r²SCAN on r²SCAN+rVV10 geometries gives an O atom (in O2; bonded to O, and to C of the surface) of reacted O3 (split into CH3O (with CH3 from the slab, with no bond to the surface) and O2 (on C and Si)) on amorphous SiO2 surface at a coverage of 4.1 Si-CH3 groups per nm² (adsorbed at a surface density of 0.69 × 10¹⁴ per cm²) (remark: one small patch, and a learned potential made the glass; other products may be lower) an O Bader charge (ground state) of -0.57 e.
DFT-r2SCAN predicts that the point defect Br_O in baddeleyite-type hafnium dioxide (charge +3, on the O site with 3 Hf at 2.04 to 2.14 Å, atom: O with 1 Br at 2.00 Å and 3 Hf at 2.16 to 2.31 Å, 2.0 Å from the defect) has a net Bader charge on O in the ground state of -1.10 e and a shift in the QTAIM atomic charge of O from its value in the defect-free crystal of 0.19 e.